Computed values

Crystal & Symmetry & System & expt. & Theory & Remark & Result \\
\hline
FeAlTiTe$_{4}$ & P3m1 & - & - & r2SCAN & - & average volume per atom 30.0 Å³ per atom \\
Pt$_{3}$Ge & I4/mcm & - & - & r2SCAN & - & magnetic moment per atom 0.00 Bohr magnetons per atom \\
K$_{4}$Mg$_{2}$OsTaO$_{6}$F$_{6}$ & P4/mmm & - & - & r2SCAN & - & average volume per atom 12.5 Å³ per atom \\
LiCaGe$_{3}$ & P$\bar{3}$m1 & - & - & PBEsol & - & bulk modulus 50 GPa \\
CoNi4Pt & Cmmm & - & - & r2SCAN & - & E$_{f}$ -0.05 eV/atom \\
BaRhCuGe2 & I-4m2 & - & - & r2SCAN+rVV10 & - & magnetic moment per atom 0.00 Bohr magnetons per atom \\
ordered AgAlTe$_{1.5}$S$_{0.5}$ & C2 & - & - & r2SCAN+rVV10 & - & modulus of rigidity 17 GPa; E-modulus 46 GPa \\
Ba$_{3}$GaAs$_{3}$ & Pnma & - & - & HSEsol & - & magnetic moment per atom 0.00 Bohr magnetons per atom \\
Cs$_{3}$SiSe$_{3}$ (110) surface & C2/m & - & - & r2SCAN & - & specific surface energy 0.23 J/m^2 \\
TiAl3-type VPd$_{3}$ & - & - & - & r2SCAN & - & ρ$_{calc}$ 10.60 g/cm3; ΔE vs. competing phases -9 meV atom⁻¹; cohesive energy 4.52 eV/atom; electronic density of states at the Fermi level N(E$_{F}$) 0.72 per eV per atom \\
Co3GaGe3 & P-1 & - & - & r2SCAN & - & bulk modulus 141 GPa \\
CoNi$_{3}$Be$_{4}$ & R3 & - & - & r2SCAN & - & bulk modulus 173 GPa \\
Mn3IrCu4 & R-3m & - & - & r2SCAN & - & ρ$_{calc}$ 9.83 g/cm3; ΔE vs. competing phases 103 meV atom⁻¹; cohesive energy 4.13 eV/atom; electronic density of states at the Fermi level N(E$_{F}$) 0.42 per eV per atom \\
PO & P$\bar{1}$ & - & - & HSE06 & - & calculated smallest direct band-gap energy E$_{g}$,dir 1.40 eV \\
Ca$_{2}$Nd$_{2}$Sn$_{2}$O & I4/mmm & - & - & PBEsol & 4f moments left out & magnetic moment per atom 0.00 Bohr magnetons per atom \\
YFe2B2 & I4/mmm & double counting: fixed, bands: pbesol, kelvin: 600 & - & PBEsol+DMFT at 600 K with a fixed double counting & - & spectral weight on magnetic ions normalised to the total at the poorer edge of the DMFT energy gap, assigned 0 if there is no gap or a broad band sets it 0.00 % \\
Ga$_{3}$SbSe$_{3}$ & R3m & - & - & r2SCAN+rVV10 & - & ρ$_{calc}$ 5.28 g/cm3; ΔE vs. competing phases 65 meV atom⁻¹; cohesive energy 3.37 eV/atom \\
troilite (FeS) & - & - & formation enthalpy -100 kJ/mol (troilite, 298.15 K) & r2SCAN+rVV10 & - & E$_{f}$ -0.53 eV/atom \\
2H-MoS$_{2}$ & P6$_{3}$/mmc & - & formation enthalpy -271.8 kJ/mol (molybdenite, 298.15 K) & rev-vdW-DF2 & - & E$_{f}$ -0.96 eV/atom \\
Rb$_{2}$CuVO$_{4}$ & F$\bar{4}$3m & - & - & r2SCAN & - & calculated electronic band gap 1.36 eV \\
SrY2ZnO5 & P21/m & - & - & r2SCAN+rVV10 & - & magnetic moment per atom 0.00 Bohr magnetons per atom \\
TiIn$_{2}$Ge & P2$_{1}$/c & - & - & r2SCAN & - & E$_{f}$ -0.30 eV/atom \\
Y2MgO4 & P-3m1 & - & - & r2SCAN & - & ρ$_{calc}$ 4.89 g/cm3; ΔE vs. competing phases 70 meV atom⁻¹; cohesive energy 6.59 eV/atom \\
K$_{5}$AgS$_{2}$ & I4/mcm & - & - & r2SCAN & - & average volume per atom 36.3 Å³ per atom \\
Ba$_{2}$InF$_{7}$ & P2$_{1}$2$_{1}$2$_{1}$ & - & - & r2SCAN & - & magnetic moment per atom 0.00 Bohr magnetons per atom \\
Sr$_{3}$N$_{2}$ & R$\bar{3}$c & - & - & HSE06 & - & calculated electronic band gap 1.01 eV \\
K$_{2}$TiTaS$_{4}$ & P6$_{3}$/mmc & - & - & r2SCAN & - & bulk modulus 69 GPa \\
Co3Zn4 & R-3m & - & - & r2SCAN & - & modulus of rigidity 46 GPa; E-modulus 125 GPa \\
Y2MnCo2Si5 & C2/c & - & - & r2SCAN & - & ρ$_{calc}$ 5.48 g/cm3; ΔE vs. competing phases -3 meV atom⁻¹; cohesive energy 5.10 eV/atom; electronic density of states at the Fermi level N(E$_{F}$) 0.31 per eV per atom \\
ScNi$_{4}$P$_{2}$ & R$\bar{3}$m & - & - & r2SCAN & - & magnetic moment per atom 0.00 Bohr magnetons per atom \\
YCu$_{3}$O$_{3}$ & P2/c & - & - & r2SCAN & - & average volume per atom 13.6 Å³ per atom \\
Ga$_{2}$N & P2$_{1}$ & ISPIN = 1 & - & r2SCAN & - & ρ$_{calc}$ 6.04 g/cm3; cohesive energy 3.90 eV/atom; electronic density of states at the Fermi level N(E$_{F}$) 0.049 per eV per atom \\